| Crystal | System | Theory | Remark | Result |
|---|---|---|---|---|
| low-cristobalite SiO2 (101) facet terminated by single silanols at 4.9/nm² | C atom (in a molecule with no bond to the surface; bonded to H, N and 2 C; one of 2 alike) of intact adsorbed SiH3(NiPr2), coverage 0.61 per nm² | PBEsol ΔSCF on r²SCAN+rVV10 geometries | its lab check passed, but had no case like this | BE(C 1s) relative to E_vac of the surface prior to adsorption (single-line experimental calibration) 291.47 eV |
| Si(111) surface with each outermost Si atom capped by one Cl atom | C atom (in C2H6In; bonded to 3 H and In; one of 2 alike) of reacted InMe3 (split into C2H6ClIn (with Cl from the slab, with no bond to the surface) and CH3 (on Si)), coverage 0.87 per nm² | HSE06 ΔSCF on r²SCAN+rVV10 geometries | its lab check passed, but had no case like this; other products may be lower | BE(C 1s) relative to E_vac of the surface prior to adsorption (single-line experimental calibration) 288.85 eV |
| adsorbate-free Ru (0001) facet | C atom (bonded to 3 H and C) of intact adsorbed RuCpEt(CO)2, coverage 0.99 per nm² | r²SCAN ΔSCF on r²SCAN+rVV10 geometries | its lab check passed, but had no case like this; at best metastable, as a reacted form is lower; the hole is probably overscreened in this small cell; a charge-transfer final state, so the main line may lie higher | C 1s core-level binding energy (CLBE, Fermi-level reference, aligned to one measured peak) 284.54 eV |
| half-monolayer (2×1) phase of O in triply coordinated sites on Mo(110) | C atom (bonded to 2 H and C, and to 2 Mo of the surface) of intact adsorbed C2H4, coverage 0.89 per nm² | RPBE ΔSCF on r²SCAN+rVV10 geometries | a bond of the surface opens | C 1s core-level binding energy (CLBE, Fermi-level reference, aligned to one measured peak) 283.81 eV |
| gaseous (1,5-cyclooctadiene)(ethylcyclopentadienyl)iridium (Ir(EtCp)(cod)) | C atom (bonded to 2 H and 2 C; C-C 1.53 Å; one of 4 alike), isolated molecule | RPBE ΔSCF on r²SCAN+rVV10 geometries | its lab check passed, but lacked some of these elements | C 1s binding energy (referenced to the vacuum level, calibrated to one measured line) 289.77 eV; C 1s binding energy shift relative to C bonded to 4 H in gas-phase CH4 -1.07 eV |
| hydroxylated α-Al2O3(0001), with 15.3 bridging OH per nm² | C atom (in C2H6AlO3; bonded to 2 H, O and Al) of the adsorbed product of the step O-AlMe2* + O3 → O-AlMe(CH2-OOOH)* (earlier: AlMe3 monomer binds at O-H and loses Me as CH4), coverage 0.73 per nm² | PBEsol ΔSCF on r²SCAN+rVV10 geometries | its lab check passed, but had no case like this; the product may have lower forms | BE(C 1s) relative to E_vac of the surface prior to adsorption (single-line experimental calibration) 288.93 eV |
| amorphous HfO2 with a surface OH density of 6.7 nm⁻² | C atom (bonded to 3 H and C) of intact adsorbed BuSH, coverage 0.84 per nm² | PBEsol ΔSCF on r²SCAN+rVV10 geometries | its lab check passed, but had no case like this; one small patch, and a learned potential made the glass | BE(C 1s) relative to E_vac of the surface prior to adsorption (single-line experimental calibration) 289.62 eV |
| O/TiN(111) (1 ML in bulk-continuation N sites, 1/3 of the O present as OH) | C atom (in C6H19N2Si, which has no bond to the surface; bonded to 3 H and N; C-N 1.49 Å; one of 3 alike) of reacted SiMe2(NMe2)2 (turned into C6H19N2Si (with H from the slab, with no bond to the surface)), coverage 1.08 per nm² | r²SCAN ΔSCF on r²SCAN+rVV10 geometries | its lab check passed, but had no case like this; an idealized termination; other products may be lower; the hole is probably overscreened in this small cell; a charge-transfer final state, so the main line may lie higher | C 1s core-level binding energy (CLBE, Fermi-level reference, aligned to one measured peak) 287.59 eV |